Crystal, Symmetry, System, Method, Remark, Calculated band gap [eV], measured
lithium lanthanum yttrium sulfide Li2LaYS4, I-4m2, in the unit cell of Li2YLuS4, DFT-HSE06, -, 2.75, -
MnCdS2, P-4m2, on the lattice of MnCoS2, LDA (VWN), -, 0.00, "unstrained Mn0.5Cd0.5S (alloy): optical gap = 2.24 eV (powder, direct-gap plot, (αhν)^2, diffuse reflectance Tauc plot)"
LaYSbP, R3m, -, DFT-HSE06, -, 0.00, -
Ho2CN2O2, P-3m1, -, DFT-HSE06, "doubtful: the cells may be in different spin or electronic states, so their differences needn't come from the stated change", 5.10, -